Calculated properties

r2SCAN meta-GGA gives the Mg_Ca defect (next to 6 Ca and 8 Pd) in Pd₄LaCa₃ (#123) (1 out of 12) a substitution energy of 0.35 eV. r²SCAN+SOC predicts that the Ti_Zr defect in beta-zirconium monosilicide (#63) (1 out of 12) has a substitution energy of 0.62 eV. DFT (PBEsol) predicts that the Pb_Ga defect (site 1 of 2) in Al₂Ga₂InSb₅ (#8) (1 out of 6) (remark: doubtful) has a substitution energy of 0.98 eV. rMS-RPBEl predicts that the Sb_Se defect (site 3 of 3) in barium triselenide (BaSe₃) (#7) (1 out of 24) (remark: doubtful: it includes the strain energy of another functional's geometry) has a substitution energy of 1.17 eV. HSE06+D3(BJ) gives the Te_S defect (site 4 of 6) in Sn₄ZrS₆Se₄ (#156) (1 out of 18) a substitution energy of 0.90 eV. r2SCAN meta-GGA predicts that the As_N defect in PtRhSr₂N (#123) (1 out of 6) has a substitution energy of 2.13 eV. SevenNet-l3i5 (machine-learned potential) predicts that the S_O defect in In₂Ca₆O (#225) (1 out of 4) has a substitution energy of 2.33 eV. r²SCAN+SOC predicts that the Sb_Se defect in SnTiS₃Se (#44) (1 out of 6) (remark: doubtful: it includes the strain energy of another functional's geometry) has a substitution energy of 1.30 eV.